Simulation summary

Task: estimate the DFT (r2SCAN) result for IrO₄Si (space group P2₁, #4).
Answer: heat of formation -1.91 eV atom⁻¹

Task: estimate the r2SCAN+U result for Co₂CuFeO₅ (space group P2₁, #4).
Answer: heat of formation -1.24 eV atom⁻¹

Task: estimate the r2SCAN+rVV10 result for AlNSn (space group P-3m1, #164).
Answer: heat of formation -0.61 eV atom⁻¹

Q: What does r2SCAN+rVV10 give for Au₄Bi₂S (space group Cmmm, #65)?
A: The heat of formation is -0.08 eV atom⁻¹.

Q: What does DFT (r2SCAN) give for CoFeSc (space group Imma, #74)?
A: The heat of formation is -0.27 eV atom⁻¹.

Q: What does DFT (r2SCAN) give for TiGa3Si2 (space group Pmma)?
A: The heat of formation is -0.24 eV atom⁻¹.

Task: estimate the DFT (PBEsol) result for Y7Zn2H10 (space group I4/mmm).
Answer: heat of formation -0.70 eV atom⁻¹

Q: What does r2SCAN+rVV10 give for Th4AuBi2As (space group P4/mmm)?
A: The heat of formation is -0.82 eV atom⁻¹.

Task: estimate the DFT (r2SCAN) result for GaSiTi₂ (space group Pmc2₁, #26).
Answer: heat of formation -0.64 eV atom⁻¹

Task: estimate the DFT (r2SCAN) result for CTh (space group P-62m, #189).
Answer: heat of formation -0.08 eV atom⁻¹
When CTh (NaCl type, Fm-3m) is measured, the formation enthalpy is -125 kJ/mol.

Task: estimate the DFT (r2SCAN) result for SrCuS2O6 (space group P-1).
Answer: heat of formation -1.80 eV atom⁻¹

Q: What does DFT (r2SCAN) give for Ge₄Rh (space group P3₁21, #152)?
A: The heat of formation is -0.13 eV atom⁻¹.

Q: What does r2SCAN+rVV10 give for Mg₅Se₃ (space group I4/mmm, #139)?
A: The heat of formation is -0.95 eV atom⁻¹.

Q: What does DFT (r2SCAN) give for MgSi₅ (space group P-3m1, #164)?
A: The heat of formation is 0.08 eV atom⁻¹.

Task: estimate the DFT (r2SCAN) result for Mn₂₃W₆ (space group P1, #1).
Answer: heat of formation 0.13 eV atom⁻¹

Task: estimate the DFT (r2SCAN) result for Li2Sc4HfV2N8 (space group Pc).
Answer: heat of formation -1.66 eV atom⁻¹